According to ωB97M-V//ωB97X-D3(BJ), gaseous NiOI⁻ (triplet, anion of: iodooxonickel) (remark: the singlet is spin-contaminated, so the true gap is probably about twice this) has an electronic energy of the singlet state with respect to the triplet state of 0.50 eV.